Simulation summary

crystal; symmetry; theory; result
MnCaSi; P4/nmm; r2SCAN meta-GGA; "rigidity modulus 46 GPa; Young modulus 108 GPa"
NiGe2; P4/mbm; r2SCAN meta-GGA; "crystallographic density Dx 7.55 g cm⁻³; energy above the convex hull of competing phases 74 meV per atom; cohesive energy 4.23 eV/atom; Fermi-level density of states 0.39 per eV per atom"
MgBi2Te4; C2/m; r2SCAN+rVV10; compression modulus 37 GPa
Ta3CsTe3; P21/m; r2SCAN+rVV10; "rigidity modulus 16 GPa; Young modulus 40 GPa"
ZnCd2MgGe4N8; P1; HSE06+D3; calculated band-gap energy 3.09 eV
K4CuCl5; C2/m; r2SCAN meta-GGA; mean atomic volume 30.9 Å^3/atom
Co2Y2CaSi3O12; I41/acd; r2SCANh; mean atomic volume 11.0 Å^3/atom
ZnMgO2; Cmmm; r2SCAN+rVV10; ΔHf -2.26 eV/atom